Calculated properties

PBEsol+SOC run on diiron silicide (space group No. 164), spins antiparallel between neighbouring (11-20) planes (remark: doubtful: a label or description may not fit the structure that was computed) finished: largest spin moment on one atom = 2.525 μB, energy relative to the ferromagnetic start = 42.02 meV per Fe atom
HSEsol run on HfTi2Cr2N5 (space group No. 166) (remark: not the ground state) finished: largest spin moment on one atom = 2.284 μB